Calculated properties

tetragonal AgMg₂InTe₄ [No. 121] was studied in PBEsol, with HSE06's band energies, where its weighted electron mobility, the mobility times the density-of-states mass to the power 3/2 equals 49 cm²/(V s) and its electron mobility along c, where the crystal is tetragonal, trigonal or hexagonal equals 640 cm²/(V s).